Simulation summary

Calculations on Mg substituting for Zn in ZnSn2 (I4/mcm) (1 in 8) with DFT-PBEsol yield a density of states within about 0.4 eV of the Fermi level of 0.434 states/eV per atom.

With DFT-PBEsol, we obtain for a neutral Nb antisite on the Ti site in orthorhombic TiNbCo₅Al (Pmm2) (calculated in a cell of 32 atoms) a density of states within about 0.4 eV of the Fermi level of 0.811 states/eV per atom.

With DFT-HSE06, we obtain for ZrTi3Ge2 (Fmm2) a density of states within about 0.4 eV of the Fermi level of 0.757 states/eV per atom.

Calculations on orthorhombic NiBiTe (Pmn2₁) with r2SCAN-L yield a density of states within about 0.4 eV of the Fermi level of 0.537 states/eV per atom.

With DFT-r2SCAN, we obtain for AgNi2Pd2Sn (Imm2) a density of states within about 0.4 eV of the Fermi level of 0.877 states/eV per atom.

Calculations on D019 WIr₃ with DFT (LDA) yield a density of states within about 0.4 eV of the Fermi level of 0.564 states/eV per atom.

With DFT-HSE06, we obtain for trigonal Au₄In₃Sn₃ (P3m1) a density of states within about 0.4 eV of the Fermi level of 0.320 states/eV per atom.

Calculations on a neutral Co vacancy defect in tetragonal Sc₆RuCo (I4/mmm) (calculated in a cell of 32 atoms) with DFT-HSE06 yield a density of states within about 0.4 eV of the Fermi level of 0.579 states/eV per atom, a spin polarisation near the Fermi level of 44.21 % and a largest spin moment on one atom of 1.586 μB.

With HSEsol, we obtain for tetragonal LaVNiP₂ (I4̄m2) a density of states within about 0.4 eV of the Fermi level of 0.218 states/eV per atom, a spin polarisation near the Fermi level of 60.67 % and a largest spin moment on one atom of 1.707 μB.

With optB88-vdW, we obtain for Mn substituting for Sc in rock-salt ScS (Fm-3m) (1 in 16) a density of states within about 0.4 eV of the Fermi level of 0.555 states/eV per atom, a spin polarisation near the Fermi level of -7.99 %, a net spin moment of the cell of 4.239 μB and a largest spin moment on one atom of 3.930 μB.

Calculations on Y5ZrN6 (C2/m) with optPBE-vdW yield a density of states within about 0.4 eV of the Fermi level of 0.136 states/eV per atom.

Calculations on a substitutional Pt impurity at the Ni site in monoclinic CaNi₄Ga₈ (C2/m) (substitution level 1/8) with DFT-PBEsol yield a density of states within about 0.4 eV of the Fermi level of 0.361 states/eV per atom.